monoclinic C8H8O3 in Cc by r2SCAN+rVV10 => electron effective mass along b 2.7 mₑ, electron effective mass at 18° from [10−1] 7.0 mₑ, electron effective mass at 34° from [101] 7.4 mₑ
monoclinic Cs3Nd2DyO6 in C2/m by r2SCAN meta-GGA => electron effective mass along b 0.43 mₑ, conduction-band effective mass along a 0.44 mₑ, electron effective mass perpendicular to the ab plane 0.72 mₑ
orthorhombic BaHo2CoO5 in Pnma by r2SCAN+U => electron effective mass me* along the c direction 4.7 mₑ, electron effective mass along b 5.7 mₑ, conduction-band effective mass along a 6.3 mₑ
La3Tc2O10 in C2/m by r2SCAN meta-GGA => electron effective mass along b 2.1 mₑ, conduction-band effective mass along a 3.5 mₑ, electron effective mass perpendicular to the ab plane 30 mₑ
orthorhombic K2NaMnBr5 in Cmc2_1 by r2SCAN+U+rVV10 => conduction-band effective mass along a 1.8 mₑ, electron effective mass me* along the c direction 1.9 mₑ, electron effective mass along b 5.3 mₑ
triclinic C15H14N4O6 in P-1 by r2SCAN+rVV10 => electron effective mass me* (25° off the b-axis) 8.2 mₑ, electron effective mass at 14° from [011] 18 mₑ
triclinic AsS2 in P-1 by r2SCAN+rVV10 => electron effective mass at 25° from the a axis 0.48 mₑ, electron effective mass at 14° from [10−1] 0.76 mₑ, electron effective mass at 11° from the normal to the ac plane 1.4 mₑ
rhombohedral Ba2ScWO6 in R-3m by r2SCAN+U => me* (∥ ab) 0.85 mₑ, electron effective mass me* along the c direction 0.76 mₑ
Li3Ni2CoO6 in C2/m by r2SCAN+U => electron effective mass me* along the c direction 1.9 mₑ, electron effective mass along b 2.7 mₑ, effective electron mass along a* 39 mₑ
hexagonal Cd(SH)Br in P6_3mc by r2SCAN+rVV10 => me* (∥ ab) 0.25 mₑ, electron effective mass me* along the c direction 0.34 mₑ
C11H12N4O in P-1 by r2SCAN+rVV10 => electron effective mass at 4° from the a axis 8.9 mₑ, electron effective mass at 21° from the normal to the ab plane 34 mₑ
rhombohedral Rb4LaNp3S8 in R-3m by r2SCAN+rVV10 => me* (∥ ab) 0.48 mₑ, electron effective mass me* along the c direction 0.77 mₑ
monoclinic Tl2NpPu2S6 in C2/m by r2SCAN+rVV10 => electron effective mass at 2° from the a axis 4.0 mₑ, electron effective mass along b 4.8 mₑ, electron effective mass at 2° from the normal to the ab plane 49 mₑ
rhombohedral Ca2BiSbO6 in R3 by r2SCAN meta-GGA => me* (∥ ab) 0.80 mₑ, electron effective mass me* along the c direction 0.56 mₑ
hexagonal NaBC in P-6m2 by r2SCAN meta-GGA => me* (∥ ab) 0.27 mₑ, electron effective mass me* along the c direction 0.90 mₑ
Sr2PtNpO6 in C2/m by r2SCAN meta-GGA => electron effective mass along b 1.2 mₑ, electron effective mass me* along the c direction 1.3 mₑ
monoclinic ordered CdBr0.5Cl1.5 in Pm by r2SCAN+rVV10 => effective electron mass at 2° to the a* axis 0.39 mₑ, conduction-band effective mass normal to that direction 0.35 mₑ
triclinic Mn7(PO4)6 in P-1 by r2SCAN+U => electron effective mass at 4° from the a axis 0.94 mₑ, electron effective mass at 17° from the normal to the ab plane 3.3 mₑ, electron effective mass at 2° from the normal to the ac plane 38 mₑ
orthorhombic CrO3 in Amm2 by r2SCAN+rVV10 => conduction-band effective mass along a 0.91 mₑ, electron effective mass along b 2.6 mₑ, electron effective mass me* along the c direction 6.7 mₑ
rhombohedral CrBr3 by r2SCAN+U+rVV10 => me* (∥ ab) 5.6 mₑ, electron effective mass me* along the c direction 3.2 mₑ
orthorhombic Na2YReN4 in I2_12_12_1 by r2SCAN meta-GGA => conduction-band effective mass along a 0.57 mₑ, electron effective mass me* along the c direction 0.75 mₑ, electron effective mass along b 2.3 mₑ
monoclinic K3Ti8O17 in Cm by r2SCAN+U => electron effective mass along b 1.1 mₑ
rhombohedral Ag3PS3 in R3c by r2SCAN meta-GGA => me* (∥ ab) 0.49 mₑ, electron effective mass me* along the c direction 0.60 mₑ
Rb2Ag2PuS4 in C2/m by r2SCAN+rVV10 => electron effective mass along b 2.9 mₑ, conduction-band effective mass along a 14 mₑ
NdB3O6 in C2/c by r2SCAN meta-GGA => electron effective mass along b 1.4 mₑ, effective mass mn* for electrons 9° away from the c axis 2.2 mₑ, effective electron mass at 9° to the a* axis 16 mₑ
C14H12CdO8S in P2/c by r2SCAN+rVV10 => electron effective mass along b 4.4 mₑ, effective electron mass at 18° to the a* axis 6.1 mₑ, effective mass mn* for electrons 18° away from the c axis 9.5 mₑ
monoclinic GaSnF4 in C2/m by r2SCAN meta-GGA => electron effective mass along b 0.82 mₑ, electron effective mass at 16° from the a axis 0.93 mₑ, electron effective mass at 16° from the normal to the ab plane 1.2 mₑ
monoclinic Bi2CoO5 in C2/c by r2SCAN+U => effective electron mass at 12° to the a* axis 0.33 mₑ, effective mass mn* for electrons 12° away from the c axis 1.4 mₑ, electron effective mass along b 3.2 mₑ
rhombohedral Na2LiPuI6 in R3 by r2SCAN+rVV10 => me* (∥ ab) 31 mₑ, electron effective mass me* along the c direction 16 mₑ
trigonal Al3H7S in P3m1 by r2SCAN+rVV10 => me* (∥ ab) 0.86 mₑ, electron effective mass me* along the c direction 25 mₑ
monoclinic CuZn2WO6 in P2_1/c by r2SCAN meta-GGA => conduction-band effective mass along a 2.8 mₑ, electron effective mass along b 3.0 mₑ, electron effective mass perpendicular to the ab plane 49 mₑ
monoclinic ZnSe3O9 in Cc by r2SCAN meta-GGA => electron effective mass at 2° from [10−1] 1.1 mₑ, electron effective mass at 6° from [101] 2.6 mₑ, electron effective mass along b 3.3 mₑ